Simulation summary

According to RPBE on rescaled rev-vdW-DF2 geometries, subsurface interstitial H under the Al-terminated Al3Ti(110) surface (the most weakly bound atom of an adsorbed layer of 10.0 H atoms/nm² (7 per cell), with the others left on the surface, most stable site up to 2.15 Å deep) (remark: the same calculation in rev-vdW-DF2 missed its lab check on pure metals) has an E_rel with respect to H_ads of 0.32 eV.
At the rev-vdW-DF2 level, H absorbed interstitially just under the Si-terminated ZrSi2(021) surface (axes c < a < b, the most weakly bound atom of an adsorbed layer of 9.8 H atoms/nm² (6 per cell), with the others left on the surface, most stable site up to 2.58 Å deep) (remark: this method missed its lab check on pure metals) shows an E_rel with respect to H_ads of 0.91 eV.